DFT results

[DFT (PBE)] TaNb2N3 (R32) (remark: doubtful: it includes the strain energy of another functional's geometry): energy of formation = -1.17 eV/atom
[DFT (r2SCAN)] TiSn3S4Te4 (#12): energy of formation = -0.49 eV/atom
[DFT (LDA)] ScBN2 (#187) (remark: doubtful: it relaxed to a cell whose proportions differ from the given one's by over 8%): energy of formation = 0.01 eV/atom
[PET-MAD-S 1.6 (machine-learned potential)] YAl3B2N6 (#156): energy of formation = -0.99 eV/atom